When the aqueous equilibrium [Ba(H2O)9]²⁺ + NO3⁻ ⇌ [Ba(NO3)(H2O)8]⁺ + H2O (ligand, in any protonation state: nitrate) is calculated with r2SCAN-D4/SMD//B3LYP-D4 with 12 explicit outer waters (remark: the same calculation in ωB97M-V/SMD missed its lab check; the method's mean absolute error on like measurements is 1.9 log units), the log10 of the binding constant at 25 °C is 2.5.
We ran r2SCAN on an O atom (bonded to 2 Ga and 1 Zn; 2.76 Å from the defect) at interstitial H (charge -1; as H on metal; nearest metals In at 1.8 Å, Ga at 3.0 Å, Ga at 3.0 Å, In at 3.0 Å and Zn at 3.1 Å) in a-InGaZnO₄ at a low density of 4.75 g/cm³ (remark: not checked against measurements; a learned potential made the glass; usually not the lowest form at this charge; without the cell's charged background, about 0.2 eV higher per unit of positive charge; with the core hole its sign may differ) and found that its initial-state O 1s binding-energy shift (relative to its element's mean in the defect-free film) is -0.08 eV and its initial-state O 1s binding-energy shift (relative to the same atom without the defect) is -0.31 eV.
We ran r2SCAN on HSE06 geometries on a N-for-O substitution next to a N-for-O substitution in α-quartz silicon(IV) oxide (charge +1, spin 1/2, about C1 symmetry, nucleus: Si with 3 O at 1.59 to 1.62 Å and 1 N at 1.87 Å, 1.87 Å from the atom with the most spin) (remark: the isotropic part lacks core polarization) and found that its isotropic ²⁹Si hyperfine coupling a is 13.0 MHz and its axial ²⁹Si hyperfine coupling b (A∥ = a + 2b) is -1.49 MHz.
When a coherent epitaxial Mg film on W(100) (1 monolayer) is calculated with r2SCAN+rVV10 (remark: the slab's magnetism may be an artefact), the work function is 3.14 eV, the shortest distance from the first layer to substrate W is 2.85 Å, the Bader charge per atom of the first layer is 1.35 e and the magnitude of the top layer's Hirshfeld spin moment per atom is 0.00 μB.
When the gas-phase dissociation SbCl2Br⁺ → SbClBr⁺ + Cl is calculated with ωB97M-V//ωB97X-D3(BJ) (remark: not checked against measurements), the dissociation energy at 0 K is 1.45 eV.
We ran r2SCAN-D4/SMD//B3LYP-D4 with 12 explicit outer waters on the aqueous-phase conversion of [FeF₅(H₂O)]²⁻ to [FeF₆]³⁻ by uptake of F⁻ and loss of H₂O (remark: the same calculation in ωB97M-V/SMD missed its lab check; the method's mean absolute error on like measurements is 1.9 log units) and found that its log10 of the binding constant at 25 °C is -2.5.
We ran rev-vdW-DF2 on the reaction Ir(EtCp)(chd)* + O* → Ir(cyclo[CH2CHCHCHCHCH])(EtCp)* + OH* on Ir(211) (chd: 1,3-cyclohexadiene) (remark: this method missed its lab check; a much lower path may exist) and found that its activation barrier from the separately adsorbed reactants is 1.86 eV.
When a Hf-for-Ga substitution in cubic gallium monoarsenide (charge +1, no free-carrier scattering) is calculated with PBEsol (partly with r2SCAN force constants) + T-matrix and Boltzmann transport (remark: the same calculation in r2SCAN missed its lab check on dopants that give free carriers; the defect's scattering is probably a little low; from a small supercell, whose images affect the defect strongly), the lattice thermal conductivity at 300 K (1e17 defects/cm³) is 35.8 W/(m K), the lattice thermal conductivity at 300 K (1e18 defects/cm³) is 34.9 W/(m K), the lattice thermal conductivity at 300 K (1e19 defects/cm³) is 29.7 W/(m K), the lattice thermal conductivity at 300 K (1e20 defects/cm³) is 18.3 W/(m K) and the lattice thermal conductivity at 300 K (1e21 defects/cm³) is 7.49 W/(m K).